{"compound": "RhIr₅(110) surface", "space_group": "Amm2", "system": "3.5 Å thick layer", "method": "DFT (r2SCAN)", "calculated bandgap energy [eV]": 0.00}
{"compound": "Bi₂PtSe", "space_group": "R-3m", "method": "hybrid DFT (HSE06)", "calculated bandgap energy [eV]": 0.00}
{"compound": "GaEu(001) surface", "space_group": "C2/m", "system": "10.5 Å thick layer", "method": "HISS", "calculated bandgap energy [eV]": 0.00}
{"compound": "ZnHg₃CdSe₅(010) surface", "space_group": "Imm2", "system": "8.5 Å thick layer", "method": "hybrid DFT (HSE06)", "calculated bandgap energy [eV]": 1.58}
{"compound": "CuSc₃", "space_group": "Pnma", "method": "HISS", "calculated bandgap energy [eV]": 0.00}
{"compound": "ScHfIr2", "space_group": "Cmmm", "method": "optB88-vdW", "calculated bandgap energy [eV]": 0.00}
{"compound": "Zr2PdSe6", "space_group": "C2/m", "system": "(001) surface, 10.1 Å film", "method": "hybrid DFT (HSE06)", "calculated bandgap energy [eV]": 0.00}
{"compound": "SnHg₂SiAs₄", "space_group": "Fmm2", "method": "DFT (r2SCAN)", "calculated bandgap energy [eV]": 0.00}
{"compound": "TiPt2Al", "system": "(110) film, about 8 Å thick, with Ga for the outermost Al", "method": "DFT-PBEsol", "calculated bandgap energy [eV]": 0.00}
{"compound": "MoTaN", "space_group": "R3m", "method": "BEEF-vdW", "calculated bandgap energy [eV]": 0.00}
{"compound": "In₂AuPt₂La₃Mg(010) surface", "space_group": "Amm2", "system": "13.2 Å thick layer", "method": "hybrid DFT (HSE06)", "calculated bandgap energy [eV]": 0.00}
{"compound": "TiK₂F₅(100) surface", "space_group": "Immm", "system": "4.0 Å thick layer", "method": "DFT-PBEsol", "remark": "doubtful: the gap is so narrow that the bands may be crossed or inverted", "calculated bandgap energy [eV]": 0.06}